{"compound": "PdPtTe2 (palladium platinum telluride)", "space_group": "R3m, rhombohedral", "system": "(11-20) surface plane, 4.0 Å thin film", "method": "PBEsol", "ionisation energy [eV]": 5.25}
{"compound": "PtNiAl3", "space_group": "P3m1", "method": "SevenNet-l3i5 (machine-learned potential)", "elastic stiffness c44 [GPa]": 42.92, "Voigt-Reuss-Hill Poisson ratio ν_VRH": 0.355, "longitudinal sound speed in the polycrystalline material [km/s]": 5.426, "shear sound speed (polycrystalline) [km/s]": 2.572, "ΘD (elastic) [K]": 349.1}
{"compound": "tantalum arsenide", "space_group": "I41md, tetragonal", "method": "r2SCAN+D3(BJ)", "V/N [Å3/atom]": 17.1}
{"compound": "D022 niobium trialuminide", "system": "(100) surface plane, 5.8 Å thin film", "method": "PBEsol", "DOS within ~0.2 eV of EF [states/eV per atom]": 0.680}